Relaxed structures from a DFT study of Zn on Ga's site next to interstitial F in GaN (P63mc)

They can include metastable forms and reference structures, such as a clean host or a free molecule. Learned potentials proposed many of the starting structures, and made any amorphous part.

A periodic cell (FGa149N150Zn), relaxed in DD-r2SCAN (18.4% exact exchange):
301
Lattice="15.8551 0 0 -7.9275 13.7309 0 0 0 15.4707" pbc="T T T"
Ga -0.005 1.832 0.003
Ga 3.169 1.834 0.003
Ga 6.341 1.835 0.001
Ga 9.51 1.833 -0.001
Ga 12.679 1.831 0
Ga 1.586 4.577 -0.001
Ga 4.756 4.579 0
Ga 7.925 4.579 0
Ga 3.17 7.323 -0.001
Ga 6.339 7.323 0.003
Ga 9.506 7.32 0.009
Ga 4.748 10.071 0.003
Ga 7.913 10.074 0.016
Ga -6.354 12.825 0.019
Ga -3.173 12.827 0.015
Ga 3.165 12.817 0
Ga 6.335 12.818 0.003
N -0.001 1.829 1.946
N 3.17 1.831 1.947
N 6.342 1.833 1.946
N 9.512 1.832 1.943
N 12.681 1.83 1.943
N -1.585 4.572 1.939
N 1.587 4.576 1.943
N 4.757 4.577 1.945
N 7.927 4.579 1.945
N 11.098 4.575 1.939
N -3.17 7.321 1.944
N 0.004 7.32 1.935
N 3.172 7.322 1.943
N 6.342 7.323 1.947
N -4.756 10.068 1.945
N -1.585 10.069 1.943
N 1.587 10.071 1.938
N 4.754 10.071 1.946
N 0.002 12.819 1.94
N 3.169 12.817 1.943
N 6.338 12.817 1.946
N 9.511 7.322 1.951
N 7.923 10.072 1.958
N -6.347 12.817 1.959
N -3.172 12.82 1.954
Ga 1.585 0.917 2.584
Ga 4.757 0.919 2.583
Ga 7.927 0.918 2.577
Ga 11.096 0.916 2.577
Ga 14.267 0.915 2.578
Ga 0.002 3.659 2.574
Ga 3.173 3.661 2.579
Ga 6.343 3.663 2.579
Ga 9.512 3.663 2.577
Ga 12.682 3.66 2.574
Ga -1.58 6.402 2.564
Ga 1.589 6.405 2.575
Ga 4.758 6.407 2.579
Ga 7.927 6.408 2.584
Ga 11.095 6.404 2.571
Ga -3.174 9.154 2.575
Ga 0.005 9.151 2.562
Ga 3.171 9.153 2.575
Ga 6.339 9.153 2.583
Ga 9.513 9.155 2.58
Ga -4.758 11.898 2.58
Ga -1.584 11.906 2.569
Ga 1.585 11.901 2.575
Ga 4.754 11.901 2.578
Ga 7.922 11.902 2.586
N 1.589 0.913 4.525
N 4.758 0.916 4.525
N 7.929 0.918 4.521
N 11.097 0.915 4.521
N 14.268 0.914 4.521
N 0.007 3.655 4.517
N 3.176 3.659 4.523
N 6.345 3.662 4.523
N 9.513 3.661 4.522
N 12.684 3.659 4.518
N -1.57 6.394 4.505
N 1.593 6.403 4.519
N 4.762 6.407 4.523
N 7.931 6.409 4.527
N 11.094 6.4 4.512
N -3.162 9.148 4.527
N 0.018 9.146 4.503
N 3.176 9.151 4.518
N 6.343 9.153 4.525
N 9.518 9.156 4.528
N -4.754 11.894 4.527
N -1.581 11.911 4.508
N 1.586 11.9 4.519
N 4.755 11.901 4.522
N 7.925 11.901 4.525
Ga -1.579 4.564 5.145
Ga -3.163 7.294 5.114
Ga 0.008 7.318 5.144
Ga -1.557 10.08 5.106
Ga 1.595 10.069 5.147
Ga 0.001 1.824 5.153
Ga 3.173 1.829 5.159
Ga 6.343 1.832 5.158
Ga 9.513 1.832 5.155
Ga 12.683 1.828 5.154
Ga 1.59 4.572 5.153
Ga 4.76 4.576 5.157
Ga 7.93 4.579 5.159
Ga 11.099 4.573 5.155
Ga 3.177 7.321 5.153
Ga 6.346 7.323 5.16
Ga 9.517 7.326 5.163
Ga -4.755 10.067 5.166
Ga 4.759 10.07 5.154
Ga 7.928 10.071 5.159
Ga -6.343 12.812 5.159
Ga -3.17 12.815 5.155
Ga 0.003 12.82 5.153
Ga 3.171 12.816 5.155
Ga 6.341 12.815 5.159
N -1.525 10.09 7.041
N 0.001 1.819 7.095
N 3.174 1.827 7.102
N 6.343 1.832 7.101
N 9.513 1.833 7.099
N 12.682 1.827 7.099
N -1.575 4.551 7.086
N 1.591 4.571 7.098
N 4.761 4.576 7.101
N 7.931 4.58 7.102
N 11.102 4.573 7.1
N -3.149 7.271 7.052
N 0.011 7.318 7.092
N 3.179 7.321 7.098
N 6.349 7.324 7.104
N 9.525 7.327 7.107
N -4.718 10.046 7.129
N 1.601 10.071 7.091
N 4.757 10.072 7.096
N 7.927 10.075 7.095
N -6.343 12.807 7.097
N -3.166 12.813 7.097
N 0.004 12.82 7.099
N 3.169 12.817 7.099
N 6.337 12.816 7.102
Ga -3.078 9.114 7.55
Ga 1.588 0.909 7.729
Ga 4.759 0.911 7.74
Ga 7.928 0.919 7.732
Ga 11.096 0.915 7.732
Ga 14.268 0.913 7.734
Ga 0.011 3.645 7.728
Ga 3.178 3.657 7.734
Ga 6.346 3.663 7.736
Ga 9.514 3.663 7.732
Ga 12.687 3.655 7.73
Ga -1.56 6.373 7.714
Ga 1.598 6.4 7.73
Ga 4.765 6.406 7.735
Ga 7.937 6.412 7.744
Ga 11.106 6.407 7.728
Ga 0.028 9.15 7.717
Ga 3.179 9.152 7.729
Ga 6.341 9.157 7.733
Ga -1.583 11.904 7.722
Ga 1.586 11.901 7.73
Ga 4.753 11.9 7.734
Ga 7.924 11.9 7.739
Ga 9.507 9.16 7.772
Ga -4.752 11.897 7.753
N -2.702 8.876 9.491
N 4.765 0.929 9.683
N 7.925 0.92 9.678
N 11.089 0.915 9.677
N 14.258 0.922 9.68
N 1.571 0.959 9.672
N 0.023 3.639 9.671
N 3.181 3.663 9.678
N 6.346 3.664 9.68
N 9.511 3.66 9.678
N 12.684 3.654 9.678
N -1.499 6.302 9.658
N 1.606 6.397 9.674
N 4.761 6.403 9.679
N 7.93 6.399 9.686
N 11.118 6.408 9.68
F -4.145 9.093 9.742
N 0.027 9.138 9.666
N 3.156 9.147 9.674
N 6.262 9.148 9.674
N 9.308 9.138 9.673
N -1.598 11.906 9.674
N 1.573 11.899 9.678
N 4.737 11.904 9.681
N 7.9 11.919 9.687
N -4.791 12.038 9.658
Ga -0.009 1.831 10.317
Ga 3.174 1.835 10.312
Ga 6.341 1.838 10.315
Ga 9.508 1.833 10.313
Ga 12.672 1.826 10.313
Ga -1.555 4.51 10.316
Ga 1.596 4.568 10.31
Ga 4.762 4.577 10.313
Ga 7.927 4.58 10.315
Ga 11.092 4.569 10.309
Ga -3.071 7.123 10.331
Ga 0.028 7.302 10.307
Ga 3.181 7.319 10.311
Ga 6.343 7.322 10.311
Ga 9.509 7.356 10.318
Ga -1.485 10.119 10.347
Ga 1.595 10.068 10.312
Ga 4.716 10.074 10.318
Ga 7.807 10.075 10.321
Ga -3.196 12.826 10.324
Ga -0.006 12.828 10.312
Ga 3.157 12.819 10.313
Ga 6.318 12.826 10.317
Ga -6.381 12.888 10.31
Zn -5.302 10.409 10.554
N -3.162 7.32 12.241
N -0.009 1.833 12.262
N 3.166 1.834 12.259
N 6.34 1.836 12.26
N 9.508 1.834 12.258
N 12.675 1.832 12.258
N -1.586 4.57 12.26
N 1.584 4.576 12.256
N 4.756 4.579 12.259
N 7.926 4.579 12.26
N 11.097 4.581 12.255
N 0 7.322 12.252
N 3.17 7.324 12.257
N 6.339 7.327 12.259
N 9.511 7.331 12.267
N -1.596 10.077 12.261
N 1.573 10.07 12.256
N 4.737 10.074 12.263
N 7.897 10.078 12.274
N -6.357 12.829 12.266
N -3.18 12.823 12.271
N -0.01 12.818 12.257
N 3.159 12.818 12.258
N 6.327 12.821 12.263
N -4.801 10.099 12.403
Ga 1.579 0.924 12.901
Ga 4.754 0.924 12.895
Ga 7.923 0.92 12.892
Ga 11.091 0.917 12.893
Ga 14.261 0.918 12.896
Ga 0.002 3.66 12.898
Ga 3.171 3.663 12.892
Ga 6.342 3.665 12.894
Ga 9.51 3.665 12.892
Ga 12.679 3.661 12.892
Ga -1.577 6.402 12.899
Ga 1.588 6.405 12.889
Ga 4.757 6.409 12.892
Ga 7.925 6.411 12.891
Ga 11.092 6.414 12.889
Ga -0.007 9.15 12.896
Ga -3.205 9.167 12.873
Ga 3.16 9.153 12.895
Ga 6.321 9.156 12.903
Ga 9.481 9.152 12.936
Ga -4.766 11.929 12.946
Ga -1.599 11.912 12.902
Ga 1.576 11.902 12.89
Ga 4.745 11.903 12.895
Ga 7.915 11.908 12.9
N 1.581 0.922 14.844
N 4.755 0.922 14.841
N 7.925 0.918 14.836
N 11.094 0.917 14.836
N 14.265 0.918 14.839
N 0 3.663 14.839
N 3.17 3.664 14.837
N 6.341 3.664 14.838
N 9.511 3.664 14.836
N 12.681 3.662 14.835
N -1.587 6.406 14.837
N 1.585 6.407 14.832
N 4.755 6.409 14.837
N 7.923 6.408 14.838
N 11.097 6.411 14.834
N -3.174 9.151 14.831
N -0.006 9.154 14.835
N 3.164 9.154 14.837
N 6.33 9.155 14.846
N -1.592 11.903 14.843
N 1.58 11.901 14.834
N 4.749 11.902 14.839
N 7.921 11.904 14.847
N 9.49 9.15 14.875
N -4.763 11.922 14.881
Ga -1.588 4.574 15.468
Ga 11.096 4.579 15.466
Ga -3.174 7.327 15.469
Ga 0.001 7.322 15.465
Ga -4.764 10.072 15.463
Ga -1.595 10.068 15.468
Ga 1.581 10.072 15.467
Ga -0.002 12.818 15.469

A periodic cell (FGa149N150Zn, charge -1, net moment 1 μB), relaxed in DD-r2SCAN (18.4% exact exchange):
301
Lattice="15.8551 0 0 -7.9275 13.7309 0 0 0 15.4707" pbc="T T T"
Ga 9.516 1.831 -0.002
Ga -1.521 4.567 0.017
Ga 11.108 4.574 0.002
Ga 0.041 7.272 0.017
Ga 9.519 7.322 0
Ga -4.752 10.065 0
Ga -1.579 10.062 0.002
Ga 4.763 10.075 -0.001
Ga 0.001 12.813 -0.002
Ga 6.34 12.807 -0.001
F 0.327 5.303 0.899
N -0.003 1.845 1.933
N 3.185 1.809 1.939
N 6.344 1.83 1.944
N 9.51 1.83 1.946
N 12.673 1.822 1.946
N 4.782 4.576 1.939
N 7.93 4.581 1.943
N 11.073 4.578 1.949
N -3.176 7.326 1.944
N 3.157 7.318 1.933
N 6.336 7.323 1.944
N 9.509 7.326 1.946
N -4.761 10.071 1.946
N -1.6 10.09 1.949
N 1.587 10.084 1.946
N 4.758 10.07 1.946
N 7.927 10.07 1.944
N -6.345 12.821 1.944
N -3.174 12.811 1.943
N -0.001 12.818 1.946
N 3.172 12.815 1.943
N 6.342 12.814 1.946
N -1.668 4.548 2
N -0.016 7.408 2
N 1.655 4.537 2.461
Ga 1.579 0.928 2.571
Ga 4.765 0.9 2.575
Ga 7.928 0.915 2.577
Ga 11.095 0.91 2.576
Ga 14.267 0.92 2.569
Ga 3.278 3.599 2.614
Ga 12.639 3.648 2.598
Ga -0.063 3.659 2.623
Ga 6.36 3.662 2.575
Ga 9.505 3.661 2.579
Ga -1.583 6.406 2.575
Ga 4.742 6.407 2.571
Ga 7.924 6.41 2.575
Ga 11.098 6.408 2.575
Ga 1.557 6.463 2.623
Ga -3.172 9.154 2.575
Ga -0.012 9.199 2.598
Ga 3.166 9.153 2.569
Ga 6.34 9.153 2.574
Ga 9.512 9.154 2.576
Ga -4.76 11.901 2.575
Ga -1.59 11.907 2.579
Ga 1.588 11.905 2.576
Ga 4.755 11.901 2.576
Ga 7.927 11.901 2.574
N 1.581 0.918 4.522
N 4.758 0.912 4.522
N 7.925 0.916 4.524
N 11.092 0.913 4.523
N 14.264 0.912 4.519
N 6.345 3.662 4.522
N 9.505 3.66 4.525
N 12.658 3.654 4.545
N -1.592 6.411 4.533
N 4.752 6.41 4.522
N 7.925 6.408 4.522
N 11.092 6.408 4.523
N -3.175 9.159 4.523
N -0.007 9.179 4.545
N 3.171 9.16 4.519
N 6.342 9.156 4.52
N 9.51 9.155 4.523
N -4.758 11.902 4.522
N -1.589 11.908 4.525
N 1.584 11.906 4.523
N 4.753 11.902 4.521
N 7.926 11.899 4.52
N -0.033 3.65 4.578
N 3.197 3.646 4.565
N 1.579 6.442 4.578
Ga 1.579 4.581 5.141
Ga -0.009 1.823 5.169
Ga 3.171 1.817 5.169
Ga 6.341 1.831 5.156
Ga 9.51 1.831 5.158
Ga 12.677 1.826 5.159
Ga -1.61 4.58 5.168
Ga 4.768 4.584 5.169
Ga 7.926 4.578 5.158
Ga 11.085 4.579 5.163
Ga -3.177 7.326 5.153
Ga -0.016 7.342 5.168
Ga 3.173 7.335 5.169
Ga 6.34 7.325 5.15
Ga 9.51 7.325 5.155
Ga -4.759 10.071 5.155
Ga -1.594 10.08 5.163
Ga 1.586 10.077 5.159
Ga 4.756 10.072 5.151
Ga 7.926 10.07 5.154
Ga -6.345 12.816 5.15
Ga -3.173 12.816 5.158
Ga -0.001 12.817 5.158
Ga 3.169 12.817 5.157
Ga 6.339 12.815 5.151
N -0.003 1.821 7.11
N 3.172 1.824 7.108
N 6.342 1.831 7.101
N 9.511 1.831 7.103
N 12.679 1.826 7.101
N -1.598 4.58 7.111
N 1.586 4.577 7.095
N 4.763 4.579 7.108
N 7.927 4.578 7.102
N 11.09 4.58 7.106
N -3.18 7.328 7.098
N -0.009 7.332 7.111
N 3.178 7.33 7.11
N 6.345 7.326 7.095
N 9.511 7.325 7.1
N -4.759 10.07 7.1
N -1.593 10.075 7.106
N 1.587 10.075 7.101
N 4.759 10.072 7.096
N 7.927 10.069 7.099
N -6.343 12.811 7.095
N -3.173 12.815 7.102
N -0.001 12.817 7.103
N 3.17 12.816 7.102
N 6.341 12.812 7.096
Ga 1.586 0.909 7.732
Ga 4.759 0.914 7.738
Ga 7.927 0.916 7.737
Ga 11.096 0.915 7.739
Ga 14.263 0.91 7.732
Ga -0.003 3.663 7.723
Ga 3.169 3.662 7.727
Ga 6.344 3.66 7.738
Ga 9.51 3.662 7.74
Ga 12.675 3.659 7.733
Ga -1.595 6.413 7.729
Ga 1.583 6.41 7.723
Ga 4.762 6.411 7.732
Ga 7.927 6.409 7.735
Ga 11.096 6.41 7.737
Ga -3.174 9.155 7.737
Ga -0.002 9.163 7.733
Ga 3.172 9.162 7.732
Ga 6.342 9.155 7.732
Ga 9.512 9.154 7.735
Ga -4.758 11.899 7.735
Ga -1.587 11.902 7.74
Ga 1.585 11.902 7.739
Ga 4.756 11.9 7.733
Ga 7.926 11.9 7.732
N 1.592 0.906 9.667
N 4.761 0.912 9.679
N 7.928 0.915 9.681
N 11.097 0.914 9.682
N 14.26 0.908 9.669
N -0.003 3.658 9.666
N 3.175 3.659 9.669
N 6.347 3.659 9.679
N 9.512 3.66 9.682
N 12.675 3.656 9.671
N -1.594 6.412 9.664
N 1.587 6.411 9.666
N 4.768 6.407 9.667
N 7.93 6.407 9.678
N 11.098 6.407 9.68
N -3.171 9.155 9.68
N 0 9.164 9.671
N 3.173 9.166 9.669
N 6.343 9.154 9.676
N 9.514 9.153 9.679
N -4.755 11.898 9.678
N -1.585 11.901 9.682
N 1.585 11.902 9.682
N 4.756 11.9 9.677
N 7.928 11.899 9.676
Ga -0.001 1.817 10.283
Ga 3.172 1.827 10.304
Ga 6.343 1.83 10.317
Ga 9.513 1.83 10.318
Ga 12.684 1.831 10.317
Ga -1.594 4.581 10.29
Ga 1.586 4.576 10.299
Ga 4.76 4.578 10.304
Ga 7.929 4.577 10.316
Ga 11.1 4.576 10.318
Ga -3.171 7.323 10.316
Ga -0.008 7.328 10.29
Ga 3.182 7.33 10.283
Ga 6.345 7.324 10.313
Ga 9.515 7.322 10.316
Ga -4.755 10.068 10.316
Ga -1.584 10.069 10.318
Ga 1.585 10.069 10.317
Ga 4.758 10.071 10.313
Ga 7.928 10.069 10.313
Ga -6.341 12.812 10.313
Ga -3.171 12.814 10.316
Ga 0 12.815 10.318
Ga 3.172 12.815 10.317
Ga 6.341 12.814 10.313
N 0 1.791 12.207
N 3.174 1.818 12.242
N -1.604 4.586 12.216
N 1.588 4.575 12.238
N 4.769 4.58 12.242
N -0.017 7.334 12.216
N 3.205 7.342 12.207
N 6.344 1.829 12.259
N 9.514 1.83 12.26
N 12.687 1.832 12.259
N 7.932 4.577 12.258
N 11.1 4.575 12.259
N -3.173 7.324 12.255
N 6.351 7.324 12.255
N 9.516 7.322 12.258
N -4.754 10.067 12.258
N -1.584 10.069 12.259
N 1.586 10.066 12.259
N 4.763 10.072 12.254
N 7.931 10.067 12.256
N -6.339 12.807 12.255
N -3.169 12.811 12.258
N 0.001 12.815 12.26
N 3.172 12.815 12.26
N 6.342 12.808 12.254
Ga -0.033 3.629 12.819
Ga 1.597 6.453 12.819
Ga 1.584 0.912 12.882
Ga 4.757 0.912 12.893
Ga 7.929 0.914 12.895
Ga 11.103 0.916 12.895
Ga 14.273 0.91 12.891
Ga 3.188 3.652 12.871
Ga 6.345 3.663 12.893
Ga 9.518 3.662 12.895
Ga 12.694 3.667 12.906
Ga -1.579 6.404 12.891
Ga 4.758 6.41 12.882
Ga 7.932 6.408 12.893
Ga 11.104 6.406 12.896
Ga -3.167 9.15 12.896
Ga 0 9.143 12.906
Ga 3.177 9.153 12.891
Ga 6.344 9.154 12.891
Ga 9.516 9.152 12.892
Ga -4.754 11.896 12.893
Ga -1.583 11.895 12.895
Ga 1.587 11.895 12.895
Ga 4.758 11.899 12.893
Ga 7.929 11.898 12.891
N -0.107 3.539 14.692
N 1.638 6.562 14.692
N 1.592 0.901 14.828
N 4.766 0.9 14.835
N 7.93 0.914 14.839
N 11.098 0.914 14.838
N 14.255 0.883 14.834
N 3.247 3.617 14.805
N 6.36 3.661 14.835
N 9.516 3.661 14.838
N 12.681 3.666 14.845
N -1.589 6.41 14.825
N 4.772 6.409 14.828
N 7.934 6.409 14.837
N 11.098 6.408 14.839
N -3.171 9.154 14.839
N -0.006 9.154 14.845
N 3.191 9.182 14.834
N 6.348 9.154 14.836
N 9.516 9.152 14.836
N -4.755 11.894 14.837
N -1.583 11.897 14.838
N 1.586 11.901 14.838
N 4.757 11.899 14.836
N 7.93 11.894 14.836
Zn 1.576 4.582 15.059
Ga -0.007 1.825 15.438
Ga 3.173 7.332 15.438
Ga 3.174 1.83 15.456
Ga 6.342 1.831 15.465
Ga 12.69 1.838 15.466
Ga 4.758 4.574 15.456
Ga 7.935 4.577 15.467
Ga -3.157 7.315 15.464
Ga 6.345 7.322 15.467
Ga 1.582 10.06 15.466
Ga 7.932 10.067 15.469
Ga -6.34 12.813 15.467
Ga -3.167 12.809 15.467
Ga 3.172 12.815 15.467

A periodic cell (FGa149N150Zn, charge -2), relaxed in DD-r2SCAN (18.4% exact exchange):
301
Lattice="15.8551 0 0 -7.9275 13.7309 0 0 0 15.4707" pbc="T T T"
Ga 3.18 1.782 0.024
Ga 11.097 4.577 0
Ga -3.177 7.321 0
Ga 6.38 7.346 0.031
Ga 9.521 7.324 0.002
Ga -0.038 7.356 0.024
Ga -4.759 10.068 0.002
Ga -1.595 10.081 0.002
Ga 7.931 10.076 0.002
Ga -6.347 12.812 0
Ga -3.166 12.802 0.002
Ga 6.341 12.815 0
N -0.002 1.826 1.944
N 6.342 1.828 1.943
N 9.513 1.83 1.944
N 12.682 1.83 1.943
N -1.591 4.578 1.944
N 4.762 4.575 1.948
N 7.931 4.579 1.947
N 11.096 4.578 1.947
N -3.178 7.326 1.949
N 3.171 7.329 1.948
N 9.517 7.325 1.95
N -4.758 10.069 1.95
N 1.582 10.072 1.943
N 4.759 10.072 1.947
N 7.931 10.073 1.95
N -6.344 12.809 1.949
N -0.002 12.815 1.946
N 3.17 12.817 1.944
N 6.342 12.814 1.947
N 3.172 1.802 1.975
N 1.584 4.577 2.022
N -0.024 7.339 1.975
N 6.364 7.336 1.977
N -1.593 10.075 1.951
N -3.17 12.807 1.951
Ga 1.58 0.914 2.58
Ga 4.758 0.91 2.583
Ga 7.925 0.917 2.572
Ga 11.1 0.916 2.574
Ga 14.273 0.919 2.571
Ga 0.013 3.67 2.566
Ga 3.16 3.662 2.556
Ga 6.336 3.664 2.568
Ga 9.512 3.662 2.575
Ga 12.688 3.664 2.571
Ga -1.59 6.404 2.58
Ga 1.58 6.399 2.556
Ga 4.755 6.408 2.556
Ga 7.934 6.407 2.586
Ga 11.099 6.408 2.58
Ga 3.17 9.148 2.568
Ga -3.172 9.153 2.58
Ga -0.004 9.159 2.583
Ga 6.344 9.161 2.586
Ga 9.512 9.154 2.581
Ga -4.758 11.9 2.58
Ga -1.587 11.9 2.582
Ga 1.585 11.898 2.572
Ga 4.756 11.9 2.575
Ga 7.927 11.901 2.58
N 1.581 0.91 4.528
N 4.761 0.908 4.529
N 7.929 0.914 4.52
N 11.097 0.915 4.521
N 14.265 0.912 4.52
N -0.013 3.655 4.528
N 3.179 3.653 4.524
N 6.348 3.659 4.519
N 9.514 3.66 4.522
N 12.679 3.66 4.52
N -1.593 6.407 4.528
N 1.582 6.419 4.524
N 4.759 6.41 4.515
N 7.933 6.407 4.53
N 11.097 6.408 4.527
N -3.173 9.155 4.528
N -0.004 9.162 4.529
N 3.171 9.161 4.519
N 6.344 9.16 4.53
N 9.512 9.154 4.528
N -4.758 11.899 4.528
N -1.586 11.9 4.528
N 1.585 11.903 4.52
N 4.755 11.903 4.522
N 7.926 11.899 4.527
Ga 3.171 1.831 5.148
Ga 1.586 4.578 5.125
Ga 4.755 4.576 5.142
Ga 0 7.324 5.148
Ga 3.169 7.323 5.142
Ga 6.339 7.322 5.148
Ga -0.003 1.831 5.152
Ga 6.342 1.83 5.151
Ga 9.513 1.83 5.154
Ga 12.684 1.831 5.152
Ga -1.588 4.575 5.152
Ga 7.928 4.575 5.153
Ga 11.098 4.576 5.155
Ga -3.172 7.322 5.159
Ga 9.513 7.323 5.162
Ga -4.757 10.069 5.16
Ga -1.587 10.07 5.161
Ga 1.585 10.071 5.151
Ga 4.755 10.071 5.153
Ga 7.927 10.07 5.162
Ga -6.344 12.816 5.159
Ga -3.171 12.815 5.161
Ga 0 12.816 5.155
Ga 3.17 12.816 5.154
Ga 6.34 12.817 5.155
N -0.003 1.824 7.094
N 3.171 1.825 7.093
N 6.343 1.826 7.093
N 9.513 1.83 7.099
N 12.682 1.83 7.097
N -1.594 4.579 7.094
N 1.582 4.575 7.079
N 4.76 4.576 7.087
N 7.932 4.578 7.095
N 11.097 4.577 7.1
N -3.175 7.325 7.103
N -0.006 7.327 7.093
N 3.172 7.328 7.087
N 6.345 7.325 7.092
N 9.513 7.324 7.105
N -4.758 10.069 7.105
N -1.589 10.07 7.104
N 1.581 10.074 7.093
N 4.759 10.073 7.095
N 7.928 10.07 7.105
N -6.343 12.812 7.103
N -3.172 12.813 7.104
N -0.001 12.815 7.1
N 3.17 12.816 7.099
N 6.341 12.815 7.1
Ga 1.585 0.917 7.732
Ga 4.754 0.917 7.734
Ga 7.926 0.916 7.735
Ga 11.098 0.916 7.735
Ga 14.269 0.916 7.734
Ga -0.003 3.66 7.716
Ga 3.168 3.662 7.717
Ga 6.344 3.659 7.721
Ga 9.512 3.662 7.735
Ga 12.683 3.662 7.734
Ga -1.585 6.408 7.732
Ga 1.584 6.405 7.717
Ga 4.755 6.408 7.721
Ga 7.924 6.407 7.735
Ga 11.098 6.407 7.739
Ga -3.172 9.153 7.74
Ga 0 9.152 7.734
Ga 3.17 9.158 7.721
Ga 6.339 9.152 7.735
Ga 9.512 9.154 7.741
Ga -4.758 11.9 7.74
Ga -1.586 11.9 7.739
Ga 1.584 11.9 7.735
Ga 4.756 11.9 7.735
Ga 7.926 11.901 7.739
N -0.018 3.652 9.646
N 1.584 0.913 9.672
N 4.757 0.915 9.674
N 7.929 0.913 9.677
N 11.098 0.915 9.679
N 14.264 0.912 9.675
N 3.169 3.659 9.651
N 6.359 3.651 9.651
N 9.515 3.66 9.677
N 12.678 3.66 9.675
N -1.588 6.408 9.672
N 1.582 6.408 9.651
N 4.757 6.409 9.653
N 7.925 6.407 9.677
N 11.097 6.408 9.681
N -3.173 9.154 9.682
N -0.001 9.156 9.674
N 3.169 9.175 9.651
N 6.34 9.153 9.677
N 9.512 9.154 9.683
N -4.758 11.899 9.682
N -1.586 11.9 9.681
N 1.584 11.904 9.677
N 4.756 11.903 9.677
N 7.926 11.899 9.681
Ga -0.001 1.833 10.31
Ga 3.169 1.84 10.316
Ga 6.341 1.832 10.313
Ga 9.512 1.831 10.315
Ga 12.685 1.832 10.316
Ga -1.585 4.576 10.31
Ga 1.572 4.57 10.296
Ga 4.765 4.569 10.289
Ga 7.925 4.575 10.313
Ga 11.099 4.576 10.316
Ga -3.168 7.321 10.318
Ga 0.007 7.317 10.316
Ga 3.168 7.336 10.289
Ga 6.33 7.317 10.32
Ga 9.508 7.321 10.318
Ga -4.757 10.069 10.319
Ga -1.584 10.067 10.317
Ga 1.585 10.068 10.313
Ga 4.753 10.069 10.313
Ga 7.923 10.067 10.318
Ga -6.343 12.82 10.318
Ga -3.173 12.819 10.317
Ga -0.001 12.816 10.316
Ga 3.17 12.815 10.315
Ga 6.34 12.817 10.316
N -0.01 1.808 12.244
N 3.17 1.817 12.245
N 1.514 4.536 12.189
N 4.828 4.539 12.184
N -1.61 4.581 12.244
N -0.013 7.33 12.245
N 3.173 7.405 12.184
N 6.35 1.814 12.255
N 9.514 1.83 12.259
N 12.682 1.83 12.258
N 7.946 4.577 12.254
N 11.097 4.577 12.258
N -3.176 7.325 12.259
N 6.345 7.326 12.257
N 9.512 7.324 12.26
N -4.759 10.069 12.261
N -1.59 10.071 12.257
N 1.574 10.085 12.255
N 4.766 10.086 12.254
N 7.927 10.069 12.26
N -6.343 12.811 12.259
N -3.172 12.811 12.257
N -0.001 12.815 12.259
N 3.17 12.818 12.259
N 6.341 12.814 12.258
Ga 1.588 0.923 12.895
Ga 4.749 0.92 12.897
Ga 7.927 0.913 12.895
Ga 11.1 0.917 12.894
Ga 14.272 0.914 12.897
Ga -0.016 3.653 12.89
Ga 3.17 3.68 12.922
Ga 6.352 3.655 12.88
Ga 9.516 3.663 12.895
Ga 12.684 3.665 12.897
Ga -1.578 6.407 12.895
Ga 1.6 6.398 12.922
Ga 4.727 6.391 12.902
Ga 7.919 6.407 12.896
Ga 11.098 6.408 12.893
Ga 0 9.146 12.897
Ga 6.337 9.147 12.896
Ga -3.171 9.153 12.895
Ga 3.17 9.166 12.88
Ga 9.51 9.153 12.894
Ga -4.758 11.902 12.895
Ga -1.588 11.899 12.893
Ga 1.582 11.902 12.895
Ga 4.759 11.903 12.895
Ga 7.927 11.9 12.893
F 3.169 5.492 13.661
N 1.578 0.891 14.839
N 4.777 0.873 14.839
N 7.931 0.914 14.839
N 11.098 0.916 14.838
N 14.262 0.902 14.839
N -0.065 3.625 14.802
N 6.362 3.66 14.83
N 9.515 3.662 14.839
N 12.668 3.663 14.839
N -1.611 6.414 14.839
N 7.95 6.413 14.842
N 11.096 6.408 14.837
N -3.178 9.156 14.841
N -0.027 9.193 14.839
N 3.179 9.173 14.83
N 6.357 9.172 14.842
N 9.514 9.155 14.84
N -4.758 11.893 14.841
N -1.585 11.901 14.837
N 1.586 11.904 14.839
N 4.757 11.902 14.839
N 7.926 11.898 14.837
N 3.248 3.514 14.87
N 1.496 6.548 14.87
N 4.847 6.461 14.907
Ga 4.732 4.572 15.45
Ga 3.154 7.305 15.45
Ga 0.004 1.848 15.458
Ga 6.333 1.835 15.461
Ga 9.512 1.832 15.467
Ga 12.689 1.834 15.464
Ga -1.569 4.573 15.458
Zn 1.602 4.587 15.454
Ga 7.924 4.58 15.466
Ga 1.584 10.06 15.461
Ga 4.757 10.066 15.466
Ga -0.001 12.816 15.469
Ga 3.172 12.815 15.467
